Computed values

When P3121 GeO2(10-10) on Cmce BaSiN2(010) is calculated with r²SCAN+rVV10, the work of separation is 1.08 J/m², the shortest distance across is 2.46 Å and the interface dipole is 3.74 eV. When cubic TaN(100) on a hexagonal WS2(0001) substrate is calculated with r²SCAN+rVV10 (remark: this method failed a lab check: work of separation), the work of separation is 0.827 J/m². When fcc Al(100) on an orthorhombic AgCu2PS4(110) substrate, fit 3 is calculated with r²SCAN+rVV10 (remark: this method failed a lab check: work of separation), the work of separation is 0.796 J/m². When P3121 BaZnO2(01-12) on R-3m CuGaO2(01-12) is calculated with r²SCAN+rVV10, the work of separation is 1.21 J/m², the shortest distance across is 1.84 Å and the interface dipole is -0.361 eV. We ran r²SCAN+rVV10 on cubic TiN(100) on a tetragonal BaAl2Te4(100) substrate (remark: this method failed a lab check: work of separation) and found that its work of separation is 0.331 J/m². When trigonal ZrSe2(0001) on a rhombohedral InF3(0001) substrate is calculated with r²SCAN+rVV10, the work of separation is 0.267 J/m², the shortest distance across is 2.88 Å and the interface dipole is -0.386 eV. We ran r²SCAN+rVV10 on cubic Tl2PtCl6(110) on a cubic SiGe(110) substrate and found that its work of separation is 0.778 J/m², its shortest distance across is 2.12 Å and its interface dipole is 0.783 eV. We ran r²SCAN+rVV10 on a film of Pt(001) on MgWO4(010) (wolframite structure) (remark: this method failed a lab check: a work of adhesion's change between two substrates) and found that its work of separation is 0.750 J/m², its work of adhesion (at most twice the metal's surface energy) is 0.751 J/m² and its contact angle is 134 degrees. We ran r²SCAN+rVV10 on cubic ScAl3(111) on a rhombohedral MgTiO3(0001) substrate (remark: this method failed a lab check: work of separation) and found that its work of separation is 1.17 J/m². We ran r²SCAN+rVV10 on hexagonal Hf5Ge3(10-10) on a cubic CdTe(110) substrate (remark: this method failed a lab check: work of separation) and found that its work of separation is 1.91 J/m². When tetragonal Sn(101) on a tetragonal NbAs(103) substrate, fit 3 is calculated with r²SCAN+rVV10, the work of separation is 1.24 J/m², the shortest distance across is 2.68 Å and the contact potential is -0.534 eV. We ran r²SCAN+rVV10 on In(101) on Ta-ended TaN(0001) (ε-TaN structure) and found that its work of separation is 3.52 J/m², its work of adhesion (at most twice the metal's surface energy) is 1.03 J/m², its contact angle is 0 degrees and its spacing is 2.08 Å. When rhombohedral MgTiO3(0001) on a zinc-blende ZnTe(111)A substrate, fit 3 is calculated with r²SCAN+rVV10, the work of separation is 0.865 J/m², the shortest distance across is 2.06 Å and the interface dipole is -2.09 eV. When orthorhombic YSi(001) on a tetragonal MoO2(100) substrate is calculated with r²SCAN+rVV10, the work of separation is 1.69 J/m², the shortest distance across is 1.74 Å and the contact potential is -2.82 eV. We ran r²SCAN+rVV10 on columbite CaNb2O6(100) on an orthorhombic CaNb2O4(010) substrate and found that its work of separation is 3.04 J/m², its shortest distance across is 2.22 Å and its interface dipole is -2.83 eV. When trigonal ZrS2(0001) on a SiC(111)B [F-43m] substrate is calculated with r²SCAN+rVV10, the work of separation is 0.860 J/m², the shortest distance across is 2.19 Å and the interface dipole is 0.478 eV.